First-principles data

Within DFT (r2SCAN), Y3CoAu (C2/m) is found to have a mean atomic volume of 24.2 A^3/atom.